Computed values

Compound; Space group; Case; Theory; Remark; Result
the reaction Ti(N(CH3)2)4* + H* → Ti(N(CH3)2)3* + HN(CH3)2* on Si/Ti-terminated Ti5Si3(0001); -; -; r2SCAN+rVV10//rev-vdW-DF2; "this method puts whole depositions too far uphill; run without spin, with rev-vdW-DF2's change with spin added; the program warned about an electronic state"; surface reaction energy ΔE, each adsorbate in its own cell 0.48 eV
bare hexagonal La2O3(0001); -; "C atom (bonded to 3 H and N; one of 4 alike) of intact adsorbed SiMe2(NMe2)2, coverage 0.83 per nm²"; HSE06 ΔSCF on r2SCAN+rVV10 geometries; "its lab check passed, but had no case like this; a little less sure, as it converged slowly"; C 1s core ionization energy (relative to the vacuum level of the surface with no adsorbate, calibrated using one experimental peak) 289.77 eV
Ta2N; P-31m; C trapped at a vacancy of Ta, C next to 5 Ta, host N displaced off the lattice sites, including the vacancy's formation, C taken from diamond, removed Ta referred to the pure element; r2SCAN+rVV10 on rescaled r2SCAN geometries; not checked against measurements; E_sol (no ZPE) 2.11 eV
2H-WS2 (P63/mmc) with V on 3.12% of the W sites (5.7×10²⁰ cm⁻³); -; bulk layered crystal, periodic array of neutral dopants, at the undoped r2SCAN+rVV10 lattice, no spin-orbit coupling; r2SCAN on r2SCAN+rVV10 geometries; the same calculation in HSE06 missed its lab check; calculated doping-induced change in the separation of the host-like conduction and valence band edges -0.042 eV
cubic Y2O3; -; O–O defect pair (O_i–O_i), charge -1, spin 1/2, about C1 symmetry, nucleus: O with 1 O at 2.22 Å and 4 Y at 2.26 to 2.36 Å, 2.22 Å from the atom with the most spin; PBEsol on HSE06 geometries; this charge is never the stable one; "a_iso(¹⁷O) -49.4 MHz; anisotropic ¹⁷O hyperfine coupling constant b (A∥ = a + 2b) -55.8 MHz; ¹⁷O quadrupolar coupling constant C_Q -5.46 MHz; net spin within the atom's Voronoi cell 0.364 electrons"
gas-phase silylation MnCp2 + SiH4 → Mn(SiH3)Cp + CpH; -; -; PBE0-D3(BJ)//ωB97X-D3(BJ); "not checked against measurements; a ground state's spin is unsure"; heat of reaction ΔH at 298 K 87.5 kJ/mol
gas-phase ligand exchange NiCl2 + SiH3N(CH3)2 → Ni(N(CH3)2)Cl + SiH3Cl; -; -; ωB97X-D3(BJ); -; "ΔS_rxn at 298 K and 1 bar 5.5 J/(mol K); ΣZPE(products) − ΣZPE(reactants) -2.6 kJ/mol"
Cu; Fm-3m, cubic; interstitial O paired with Mn substituting for Cu, supercell, N_sites = 108; RPBE on rescaled r2SCAN geometries; not checked against measurements; E_bind for the most energetically favourable geometry found (positive if bound) 0.485 eV